Calculated properties

Tl4InI5 (space group I4/m) was studied in r²SCAN+rVV10, where its m$_{e}$* (DOS) equals 0.76 m₀, its effective DOS N$_{c}$ (T = 300 K) equals 1.6e+19 per cm³, its splitting between the lowest and second-lowest conduction bands equals 0.56 eV, its valence-band hole effective mass equals 0.54 m₀, its m$_{dh}$* equals 1.3 m₀ and its effective density of states for holes at T = 300 K equals 3.9e+19 per cm³.

AlCsF$_{6}$Zn (space group No. 74) was studied in r2SCAN meta-GGA, where its shortest Al–F bond length equals 1.79 Å, its shortest Zn–F bond length equals 1.98 Å and its shortest Cs–F bond length equals 3.04 Å.

CaMg7Al5 (space group Imm2) was studied in r2SCAN meta-GGA, where its electric field gradient (EFG) V$_{zz}$ at calcium nuclei equals -0.75 ×10²¹ V/m², its Ca quadrupolar asymmetry parameter η$_{Q}$ equals 0.43, its size of the Ca NMR quadrupolar coupling C$_{Q}$ equals 0.737 MHz and its Ca NQR frequency ν$_{NQR}$ (highest line) equals 0.155 MHz.

Cu2C5NH4SCl (space group Pc) was studied in r2SCAN meta-GGA, where its b-axis electron effective mass equals 1.8 m₀, its m$_{e}$* (⊥ ab) equals 2.1 m₀ and its effective electron mass in the a direction equals 3.6 m₀.

Within r2SCAN meta-GGA, PdRhScSn (space group No. 216) is found to have a plasma energy ħω_p of 5.21 eV, an rms Fermi velocity ⟨v_F²⟩^(1/2) of 5.52 ×10⁵ m/s and a ρλ of 10.2 ×10⁻¹⁶ Ω m².

Within r²SCAN+U, NaV6O11 (space group Cmc21) is found to have a magnetization of 0.56 T.

GdO$_{12}$Ta$_{4}$ (space group No. 6) was studied in r2SCAN meta-GGA, where its volume per atom equals 13.6 Å³/atom.

B$_{2}$Nb$_{2}$Ru$_{5}$Ta (space group No. 127) was studied in r2SCAN meta-GGA, where its unscreened Drude plasma frequency ħω_p equals 2.72 eV, its lowest unscreened intraband plasma energy over electric-field directions equals 1.21 eV, its onset of interband transitions equals 0.61 eV, its solar absorptivity of the opaque material equals 45 %, its daylight transmission at 10 nm thickness equals 11 % and its spectral width of the hyperbolic regime equals 0.34 eV.